Simulation summary

Nitrogen incorporated on the carbon sublattice in rhombohedral InNi3C (R-3m, rhombohedral) (1 in 7) was studied in r2SCAN meta-GGA, where its lattice constant a equals 5.429 Å, its lattice constant c equals 6.644 Å, its mean distance from the doped site to its 6 nearest neighbours equals 1.926 Å and its change in volume per atom equals 0.036 %.

Within r2SCAN meta-GGA, Ru substituting for Mg in MgVO3 (Cmcm) (1 in 6) is found to have a lattice constant a of 5.268 Å, a lattice constant b of 9.917 Å, a lattice constant c of 5.331 Å, a mean distance from the doped site to its 5 nearest neighbours of 2.082 Å and a change in volume per atom of 0.447 %.

Within r2SCAN meta-GGA, iron incorporated on the cobalt sublattice in orthorhombic Ni3CoB2 (Fmm2, orthorhombic) (25% Fe) is found to have a lattice constant a of 4.179 Å, a lattice constant b of 7.064 Å, a lattice constant c of 6.990 Å, a mean distance from the doped site to its 15 nearest neighbours of 2.462 Å and a change in volume per atom of 0.630 %.

MoCr4Pt (F-43m) was studied in r2SCAN meta-GGA, where its lattice constant a equals 6.715 Å.

Within DFT (PBEsol), Na substituting for Ba (6-fold site) in Ba2TiO4 (P21/c) (1 in 8) is found to have a lattice constant a of 6.034 Å, a lattice constant b of 7.606 Å, a lattice constant c of 11.87 Å and a change in volume per atom of -0.168 %.

Within r2SCAN meta-GGA, monoclinic Ga6InSb7 (Cm, monoclinic) is found to have a lattice constant a of 7.583 Å, a lattice constant b of 4.380 Å and a lattice constant c of 25.19 Å.

Hafnium incorporated on the tantalum sublattice (10-fold site) in tetragonal Ni3Ta2 (P4/nmm, tetragonal) (1 in 16) was studied in r2SCAN meta-GGA, where its lattice constant a equals 3.149 Å, its lattice constant c equals 13.62 Å, its mean distance from the doped site to its 10 nearest neighbours equals 2.640 Å and its change in volume per atom equals 0.516 %.

Within r2SCAN meta-GGA, tetragonal La2NTe (P4/nmm, tetragonal) is found to have a lattice constant a of 4.749 Å, a lattice constant c of 9.467 Å, a density of 6.524 g/cm³, a mean distance to the nearest neighbour of 2.604 Å and a shortest distance between two atoms of 2.259 Å.